Simulation summary

Formula	Space group	System	Theory	Remark	Result
CrCoP(010)	Pnma, orthorhombic	5.2 Å film	r2SCAN	-	density of states within about 0.2 eV of the Fermi energy 0.790 states/eV per atom; spin polarisation in the vicinity of the Fermi level 25.08 %; maximum atom-resolved spin moment 3.216 Bohr magnetons
VNi14Ga	P4/mmm, tetragonal	neutral nickel vacancy (Vac_Ni) (site 5 of 5), 32-atom cell, from the pure elements	N12	doubtful: it includes the strain energy of another functional's geometry	E_f 1.85 eV
Ru2Co3Ni2	R3m	(11-20) surface, 5.1 Å film	PBEsol	-	surface energy γ 2.81 J/m²
FeCoPI	Pmm2, orthorhombic	two-dimensional (2D) nanosheet, 1 layer	r2SCAN+rVV10	-	E_f 0.22 eV per atom
AuBi2Sb	R-3m, rhombohedral	-	r2SCAN	-	lattice parameter a 4.335 Å; unit-cell edge length c 21.01 Å
SrLa2ZrO6	R3	neutral Sr-on-La antisite (site 1 of 2), 70-atom cell	r2SCAN+D3(BJ)	-	net spin magnetization integrated over the cell 1 Bohr magnetons; maximum atom-resolved spin moment 0.086 Bohr magnetons
YRh2Sn	I4/mmm, tetragonal	-	r2SCAN	-	density of states within about 0.2 eV of the Fermi energy 0.375 states/eV per atom; average vF 5.742 10⁵ m/s
MgZrPdCu(110)	F-43m, cubic	13.6 Å film	PET-OMat-S (machine-learned potential)	-	surface energy γ 1.31 J/m²
LaY2IrO7	Cmcm	-	HSE06	doubtful: it includes the strain energy of another functional's geometry	energy relative to the composition-weighted average of La3IrO7 and Y3IrO7 in their Cmcm forms -29.42 meV atom⁻¹
TiNb2Si3Ge3	C2	-	optB88-vdW	doubtful: it includes the strain energy of another functional's geometry	E_f -0.30 eV per atom
Ge2SnCl8	C2/m, monoclinic	-	r2SCAN+rVV10	-	E_f -1.02 eV per atom
Zr3InN2	P6_3/mmc, hexagonal	neutral nitrogen vacancy (V_N), 36-atom cell, from the pure elements	r2SCAN+D3(BJ)-ATM	-	E_f 3.94 eV